[GFN1-xTB (tight binding)] spinel LiTi2O4 (space group Fd-3m, No. 227), +4.5% equibiaxial strain in (001), other strain components zero: DOS near EF (about ±0.4 eV) = 0.562 states/eV per atom, elastic strain energy = 26.88 meV/atom, average of the two in-plane principal stresses (tension taken as positive) = 10.29 GPa
[PBE] chromium niobate (space group Cmmm, No. 65), FM state: DOS near EF (about ±0.4 eV) = 0.175 states/eV per atom, DOS spin polarization near EF = 79.89 %
[rev-vdW-DF2] Ti2Si4C5 (space group R-3m): DOS near EF (about ±0.4 eV) = 0.236 states/eV per atom
[PBE] CsW2Se6 (space group Fd-3m, No. 227): DOS near EF (about ±0.4 eV) = 0.622 states/eV per atom